Computed values

Sc2AsPO8 (Amm2) / DFT-LDA / volume per atom 11.7 Å^3/atom
(110)-oriented Co3Al surface (Fm-3m), 5.9 Å film / HISS (remark: doubtful: the cells may be in different spin or electronic states, so their differences needn't come from the stated change) / net magnetic moment μ 1.31 μB per atom